Computed values

Calculations on δ-Ni2Al3 with DFT (PBEsol) yield a resistivity times mean free path, ρλ (along c) of 18.40 10⁻¹⁶ Ω m².
Calculations on tetragonal LaRh2B2C (I4/mmm, #139) with DFT (PBE) yield a resistivity times mean free path, ρλ (along c) of 19.65 10⁻¹⁶ Ω m².
Calculations on TiRhCoAl (P4mm) with DFT (PBE) yield a resistivity times mean free path, ρλ (along c) of 36.89 10⁻¹⁶ Ω m².
Calculations on HfZr2CN2 (I4mm) with DFT (PBE) yield a resistivity times mean free path, ρλ (along c) of 19.44 10⁻¹⁶ Ω m².
Calculations on HfMoVC2 (R3m) with DFT (PBEsol) yield a resistivity times mean free path, ρλ (along c) of 18.12 10⁻¹⁶ Ω m².
Calculations on hexagonal Ru3Ir (P-6m2, #187) with DFT (PBEsol) (remark: doubtful) yield a resistivity times mean free path, ρλ (along c) of 5.724 10⁻¹⁶ Ω m².
Calculations on tetragonal Ta2Be (I4/mcm, #140) (with the lattice vectors of Ta2Ni) with DFT (PBEsol) yield a resistivity times mean free path, ρλ (along c) of 7.983 10⁻¹⁶ Ω m².
With DFT (PBE), we obtain for Ti2VCN2 (P-3m1) (remark: doubtful) a resistivity times mean free path, ρλ (along c) of 11.25 10⁻¹⁶ Ω m².
With DFT (PBEsol), we obtain for ε-ZrH2 (at p = 8 GPa) a resistivity times mean free path, ρλ (along c) of 17.89 10⁻¹⁶ Ω m².
Calculations on 1T-PdTe2 with DFT (PBEsol) yield a resistivity times mean free path, ρλ (along c) of 13.57 10⁻¹⁶ Ω m².
Calculations on tetragonal CaNi2As2 (I4/mmm, #139) with DFT (PBEsol) yield a resistivity times mean free path, ρλ (along c) of 8.861 10⁻¹⁶ Ω m².
Calculations on hexagonal WC with DFT (PBE) yield a resistivity times mean free path, ρλ (along c) of 29.69 10⁻¹⁶ Ω m².
With DFT (PBE), we obtain for HfZr2N3 (I4/mmm) a resistivity times mean free path, ρλ (along c) of 12.74 10⁻¹⁶ Ω m².
With DFT (PBEsol), we obtain for rhombohedral Cu2AgAl2 (R-3m, #166) a resistivity times mean free path, ρλ (along c) of 10.64 10⁻¹⁶ Ω m².
With DFT (PBE), we obtain for tetragonal NiAg3 (I4/mmm, #139) a resistivity times mean free path, ρλ (along c) of 9.840 10⁻¹⁶ Ω m².
With DFT (PBE), we obtain for Hf2ZrC3 (I4/mmm) (on the lattice of Hf2TaC3) a resistivity times mean free path, ρλ (along c) of 32.45 10⁻¹⁶ Ω m².
Calculations on trigonal VZr2CN2 (P3m1, #156) with DFT (PBE) yield a resistivity times mean free path, ρλ (along c) of 17.89 10⁻¹⁶ Ω m².
With DFT (PBE), we obtain for trigonal AlNi (P3m1, #156) a resistivity times mean free path, ρλ (along c) of 15.06 10⁻¹⁶ Ω m².
Calculations on hexagonal NbP (P-6m2, #187) with AM05 yield a resistivity times mean free path, ρλ (along c) of 30.48 10⁻¹⁶ Ω m².
Calculations on hexagonal ZrRuN2 (P-6m2, #187) (with the lattice vectors of ZrTiN2) with DFT (PBE) yield a resistivity times mean free path, ρλ (along c) of 39.58 10⁻¹⁶ Ω m².
Calculations on rhombohedral Hf3CN (R3m, #160) with DFT (PBEsol) yield a resistivity times mean free path, ρλ (along c) of 17.37 10⁻¹⁶ Ω m².
With DFT (PBEsol), we obtain for trigonal VNb2CN2 (P3m1, #156) (with the lattice vectors of VW2CN2) a resistivity times mean free path, ρλ (along c) of 29.02 10⁻¹⁶ Ω m².
With DFT (PBE), we obtain for ZrRuNiSi2 (I-4m2) a resistivity times mean free path, ρλ (along c) of 8.937 10⁻¹⁶ Ω m².
Calculations on tetragonal CaPd2Ge2 (I4/mmm, #139) with DFT (PBEsol) yield a resistivity times mean free path, ρλ (along c) of 11.63 10⁻¹⁶ Ω m².
Calculations on tetragonal CoCuMo2 (P4/mmm, #123) (with the lattice vectors of CoCuAl2) with DFT (PBEsol) yield a resistivity times mean free path, ρλ (along c) of 8.601 10⁻¹⁶ Ω m².
With DFT (PBEsol), we obtain for tetragonal BaRu2P2 (I4/mmm, #139) (with the lattice vectors of BaFe2P2) a resistivity times mean free path, ρλ (along c) of 44.45 10⁻¹⁶ Ω m².
Calculations on tetragonal Nb2HfCN2 (I4/mmm, #139) with DFT (PBEsol) yield a resistivity times mean free path, ρλ (along c) of 6.166 10⁻¹⁶ Ω m².
Calculations on AlB2-type HfB2 (P6/mmm, #191) with DFT (PBEsol) yield a resistivity times mean free path, ρλ (along c) of 22.86 10⁻¹⁶ Ω m².
With r²SCAN+rVV10, we obtain for hexagonal Be (P6_3/mmc, #194) a resistivity times mean free path, ρλ (along c) of 25.32 10⁻¹⁶ Ω m².
Calculations on tetragonal SrGa4 (I4/mmm, #139) with DFT (PBEsol) yield a resistivity times mean free path, ρλ (along c) of 45.37 10⁻¹⁶ Ω m².
With PBE+D3(BJ), we obtain for hexagonal NbSe2 (P6_3/mmc, #194) a resistivity times mean free path, ρλ (along c) of 41.92 10⁻¹⁶ Ω m².
Calculations on tetragonal CuIn3 (P4/mmm, #123) (with the lattice vectors of AgIn3) with DFT (PBE) yield a resistivity times mean free path, ρλ (along c) of 10.47 10⁻¹⁶ Ω m².